DFT results

1. the aqueous cleavage of the Si-N bond of Si(CH2SiH3)(OH)2-NHSiH3 (a cluster model of SiCN) by HF with HCl, 3 further explicit waters, etchant at 1 mol/L, its parts already together, associative path: PBE0-D3(BJ)/SMD//B3LYP-D4 (remark: this method missed its lab check; the change with temperature is unreliable; ωB97M-V's Si-N barriers are far below those from measured etch rates) log10 of the reaction rate per bond in 1/s from the Eyring equation at 80 °C with the preassociated etchant complex at 1 M 6.9
2. wurtzite GaN (space group P63mc), Al_Ga-N_i pair, minimum-energy configuration at every charge state: HSE06 (remark: not checked against measurements) lowest eigenvalue of the elastic dipole tensor in charge state -1, with the Fermi level at the VBM (positive for lattice expansion) 5.8 eV, intermediate principal double-force moment of the defect (elastic dipole, positive = expansive), charge -1, Fermi level at the top of the valence band 10.0 eV, highest principal component of the elastic dipole tensor, P_max (charge state -1, Fermi level at the valence band maximum, positive for expansion of the host) 18.5 eV